Relaxed structures from a DFT study of the step O-HfI3* + NH3 → O-HfI2(NH2)* + HI (earlier: HfI4 binds at O-H and loses I as HI) on α-cristobalite SiO2(101) with 4.9 single silanols per nm²

They can include metastable forms, forms that only their symmetry keeps from distorting, and reference structures, such as a clean host or a free molecule. Many lattices were held, and may come from another functional. Learned potentials proposed many of the starting structures, and made any amorphous part.

A slab (17 H, 1 Hf, 2 I, 1 N, 64 O and 32 Si atoms), relaxed in r2SCAN+rVV10 with the first 40 atoms held:
117
Lattice="12.8567 0 0 -2.0524 12.6918 0 0 0 21" pbc="T T F"
H 7.08 2.814 4.75
H 3.353 5.987 4.75
H -0.375 9.16 4.75
H 8.755 12.333 4.75
H 1.73 0.184 5.224
H 10.859 3.357 5.224
H 7.132 6.53 5.224
H 3.405 9.703 5.224
O 5.86 1.102 6.082
Si 6.589 2.542 6.105
O 2.133 4.275 6.082
Si 2.862 5.715 6.105
O 11.262 7.448 6.082
Si -0.866 8.888 6.105
O 7.535 10.621 6.082
Si 8.264 12.061 6.105
O 9.267 0.518 6.524
O 5.539 3.691 6.524
O 1.812 6.864 6.524
O 10.941 10.037 6.524
Si 2.254 0.295 6.593
O 0 2.816 6.648
Si 11.383 3.467 6.593
O 9.129 5.989 6.648
Si 7.656 6.64 6.593
O 5.402 9.162 6.648
Si 3.929 9.813 6.593
O 1.675 12.335 6.648
O 2.383 1.84 7.04
O 11.512 5.013 7.04
O 7.785 8.186 7.04
O 4.058 11.358 7.04
Si 5.232 0.017 7.095
Si 1.505 3.19 7.095
Si 10.634 6.363 7.095
Si 6.907 9.536 7.095
O 7.806 2.577 7.164
O 4.078 5.75 7.164
O 0.351 8.923 7.164
O 9.481 12.096 7.164
Si 9.107 1.719 7.604
O 10.408 2.675 7.617
Si 5.378 4.894 7.603
O 6.682 5.848 7.616
Si 1.647 8.062 7.596
O 2.952 9.018 7.618
Si 10.784 11.238 7.603
O -0.773 12.198 7.614
O 5.245 0.664 8.576
O 1.531 3.839 8.567
O 10.641 7.003 8.576
O 6.929 10.173 8.581
O 8.923 1.137 9.105
O 5.181 4.331 9.105
O 1.416 7.449 9.071
O 10.625 10.658 9.101
Si 4.571 0.429 10.02
O 0.07 2.177 9.978
Si 0.857 3.593 10.007
O 9.219 5.345 10.027
Si 9.996 6.769 10.034
O 5.507 8.481 9.983
Si 6.298 9.892 10.036
O 1.759 11.692 10.001
O -0.166 4.797 10.335
O 3.57 1.633 10.385
O 8.981 7.976 10.382
O 5.257 11.087 10.4
Si 9.422 1.352 10.634
Si 5.67 4.526 10.638
Si 1.931 7.646 10.589
Si -1.744 10.884 10.633
O 3.402 7.002 10.768
O 10.89 0.739 10.884
O 7.139 3.899 10.852
O 2.087 9.215 10.932
O -0.28 10.256 10.898
O 9.515 2.913 11.018
O -1.617 12.456 10.982
O 5.764 0.436 11.129
Si 12.441 1.127 11.121
O 2.016 3.62 11.13
Si 8.677 4.291 11.139
O 5.786 6.085 11.054
O 11.175 6.793 11.139
Si 4.92 7.448 11.086
Si 1.281 10.602 11.11
O 7.448 9.922 11.166
Si 3.333 2.771 11.531
Si -0.381 5.907 11.5
Si 8.806 9.105 11.542
Si 5.033 12.275 11.457
O 8.367 0.549 11.586
O 4.629 3.743 11.594
O 0.907 6.889 11.585
O 10.044 10.139 11.58
O 5.1 8.246 12.49
O -0.19 1.804 12.585
O 8.818 4.935 12.623
O 1.667 11.197 12.562
O -0.724 5.181 12.912
O 4.642 11.607 12.941
H 0.693 1.706 12.969
O 2.992 2.12 12.965
H 9.714 5.065 12.961
O 8.712 8.453 13.015
H -0.363 4.301 13.067
H 8.163 7.673 13.131
H 5.175 10.852 13.238
H 4.628 8.002 13.293
H 3.734 1.68 13.457
H 5.944 1.368 13.837
Hf 2.618 11.644 14.176
N 5.157 0.933 14.307
H 4.967 1.453 15.157
I 3.947 9.623 15.539
I 0.508 11.893 15.866

A slab (17 H, 1 Hf, 2 I, 1 N, 64 O and 32 Si atoms), relaxed in rev-vdW-DF2 with the first 40 atoms held:
117
Lattice="12.8567 0 0 -2.0524 12.6918 0 0 0 21" pbc="T T F"
H 7.08 2.814 4.75
H 3.353 5.987 4.75
H -0.375 9.16 4.75
H 8.755 12.333 4.75
H 1.73 0.184 5.224
H 10.859 3.357 5.224
H 7.132 6.53 5.224
H 3.405 9.703 5.224
O 5.86 1.102 6.082
Si 6.589 2.542 6.105
O 2.133 4.275 6.082
Si 2.862 5.715 6.105
O 11.262 7.448 6.082
Si -0.866 8.888 6.105
O 7.535 10.621 6.082
Si 8.264 12.061 6.105
O 9.267 0.518 6.524
O 5.539 3.691 6.524
O 1.812 6.864 6.524
O 10.941 10.037 6.524
Si 2.254 0.295 6.593
O 0 2.816 6.648
Si 11.383 3.467 6.593
O 9.129 5.989 6.648
Si 7.656 6.64 6.593
O 5.402 9.162 6.648
Si 3.929 9.813 6.593
O 1.675 12.335 6.648
O 2.383 1.84 7.04
O 11.512 5.013 7.04
O 7.785 8.186 7.04
O 4.058 11.358 7.04
Si 5.232 0.017 7.095
Si 1.505 3.19 7.095
Si 10.634 6.363 7.095
Si 6.907 9.536 7.095
O 7.806 2.577 7.164
O 4.078 5.75 7.164
O 0.351 8.923 7.164
O 9.481 12.096 7.164
Si 9.108 1.715 7.625
O 10.417 2.677 7.648
Si 5.379 4.889 7.625
O 6.691 5.848 7.648
Si 1.647 8.057 7.618
O 2.961 9.018 7.65
Si 10.785 11.233 7.624
O -0.763 12.197 7.646
O 5.247 0.671 8.59
O 1.536 3.851 8.578
O 10.642 7.015 8.587
O 6.934 10.181 8.594
O 8.916 1.12 9.135
O 5.17 4.31 9.134
O 1.4 7.431 9.099
O 10.603 10.642 9.128
Si 4.565 0.427 10.042
O 0.081 2.155 9.994
Si 0.852 3.594 10.024
O 9.224 5.328 10.045
O 5.514 8.462 10.002
O 1.767 11.668 10.02
Si 9.989 6.772 10.054
Si 6.293 9.894 10.057
O -0.199 4.791 10.349
O 3.536 1.627 10.405
O 8.949 7.975 10.404
O 5.225 11.086 10.412
Si 1.943 7.615 10.625
Si 9.441 1.326 10.671
Si 5.684 4.496 10.674
Si -1.735 10.856 10.666
O 3.417 6.94 10.782
O 10.911 0.682 10.912
O 7.157 3.839 10.877
O -0.27 10.185 10.901
O 2.135 9.19 10.98
O -1.563 12.434 11.028
O 9.57 2.896 11.065
O 5.834 6.063 11.1
Si 4.935 7.422 11.121
Si 1.29 10.572 11.141
O 5.754 0.458 11.175
Si 12.466 1.103 11.16
O 2.01 3.647 11.166
Si 8.696 4.269 11.177
O 11.17 6.821 11.176
O 7.437 9.948 11.21
Si -0.398 5.897 11.538
Si 5.023 12.269 11.499
O 8.377 0.534 11.642
Si 3.317 2.764 11.574
O 0.917 6.863 11.643
Si 8.79 9.099 11.59
O 10.049 10.127 11.64
O 4.639 3.721 11.653
O 5.098 8.232 12.534
O -0.176 1.798 12.632
O 1.64 11.181 12.609
O 8.823 4.925 12.672
H 0.725 1.714 13.011
O 2.95 2.104 13.012
H 9.731 5.036 13.018
O -0.772 5.154 12.952
O 4.624 11.592 12.991
H -0.416 4.257 13.095
O 8.685 8.434 13.071
H 8.17 7.616 13.165
H 4.613 7.982 13.341
H 5.166 10.83 13.289
H 3.697 1.662 13.524
H 5.894 1.359 13.915
Hf 2.579 11.613 14.245
N 5.099 0.918 14.388
H 4.924 1.426 15.26
I 3.935 9.592 15.593
I 0.463 11.814 15.933

A slab (17 H, 1 Hf, 2 I, 1 N, 64 O and 32 Si atoms), relaxed in PBEsol with the first 40 atoms held:
117
Lattice="12.8567 0 0 -2.0524 12.6918 0 0 0 21" pbc="T T F"
H 7.08 2.814 4.75
H 3.353 5.987 4.75
H -0.375 9.16 4.75
H 8.755 12.333 4.75
H 1.73 0.184 5.224
H 10.859 3.357 5.224
H 7.132 6.53 5.224
H 3.405 9.703 5.224
O 5.86 1.102 6.082
Si 6.589 2.542 6.105
O 2.133 4.275 6.082
Si 2.862 5.715 6.105
O 11.262 7.448 6.082
Si -0.866 8.888 6.105
O 7.535 10.621 6.082
Si 8.264 12.061 6.105
O 9.267 0.518 6.524
O 5.539 3.691 6.524
O 1.812 6.864 6.524
O 10.941 10.037 6.524
Si 2.254 0.295 6.593
O 0 2.816 6.648
Si 11.383 3.467 6.593
O 9.129 5.989 6.648
Si 7.656 6.64 6.593
O 5.402 9.162 6.648
Si 3.929 9.813 6.593
O 1.675 12.335 6.648
O 2.383 1.84 7.04
O 11.512 5.013 7.04
O 7.785 8.186 7.04
O 4.058 11.358 7.04
Si 5.232 0.017 7.095
Si 1.505 3.19 7.095
Si 10.634 6.363 7.095
Si 6.907 9.536 7.095
O 7.806 2.577 7.164
O 4.078 5.75 7.164
O 0.351 8.923 7.164
O 9.481 12.096 7.164
Si 9.111 1.718 7.621
O 10.416 2.677 7.636
Si 5.381 4.893 7.623
O 6.689 5.849 7.634
Si 1.647 8.059 7.612
O 2.958 9.018 7.639
Si 10.786 11.237 7.62
O -0.765 12.197 7.634
O 5.234 0.645 8.596
O 1.54 3.844 8.574
O 10.659 7.007 8.582
O 6.922 10.161 8.6
O 8.937 1.156 9.143
O 5.198 4.348 9.146
O 1.392 7.447 9.094
O 10.616 10.673 9.133
O 0.083 2.151 9.98
Si 0.852 3.585 10.012
O 9.19 5.34 10.005
Si 9.985 6.764 10.032
O 5.467 8.484 10.015
Si 4.563 0.425 10.054
Si 6.287 9.887 10.068
O 1.75 11.68 10.076
O -0.203 4.778 10.322
O 3.554 1.639 10.403
O 8.966 7.979 10.362
O 5.254 11.102 10.433
Si 1.9 7.625 10.627
Si 9.423 1.378 10.686
Si 5.655 4.549 10.701
Si 11.087 10.884 10.682
O 3.374 6.969 10.798
O 10.893 0.769 10.977
O 7.132 3.932 10.967
O 2.064 9.193 11
O -0.305 10.239 10.957
O 9.515 2.942 11.091
O 5.767 6.107 11.146
Si 4.879 7.468 11.148
O -1.625 12.453 11.069
O 5.759 0.462 11.172
Si 12.458 1.15 11.182
O 2.004 3.646 11.152
Si 8.684 4.334 11.188
O 11.146 6.786 11.169
O 7.432 9.912 11.215
Si 1.259 10.587 11.185
Si -0.417 5.867 11.516
Si 5.03 12.287 11.503
O 8.366 0.569 11.641
Si 3.309 2.769 11.568
O 0.878 6.849 11.629
Si 8.787 9.065 11.572
O 10.014 10.13 11.629
O 4.614 3.741 11.651
O 5.016 8.316 12.529
O -0.122 1.885 12.622
O 8.925 5.049 12.644
O 1.638 11.161 12.66
H 0.809 1.833 12.941
O -0.802 5.098 12.91
H 9.864 5.061 12.938
O 2.925 2.108 12.995
H -0.478 4.178 13.003
H 8.542 7.374 13.021
O 8.666 8.341 13.017
O 4.626 11.635 13.001
H 5.152 10.866 13.323
H 4.627 8.047 13.381
H 3.668 1.636 13.515
H 5.783 1.408 13.855
Hf 2.629 11.613 14.245
N 5.004 0.945 14.335
H 4.849 1.425 15.228
I 4.127 9.692 15.583
I 0.644 11.708 16.069
